Simulation summary

formula; space group; theory; result
Ta7Ru; I4/mmm; r2SCAN; volume 17.3 Å³/atom
titanium monosulfide; P-6m2; PBEsol; "density of states within about 0.2 eV of the Fermi level 0.186 states/eV per atom; mean Fermi velocity 2.253 10⁵ m/s"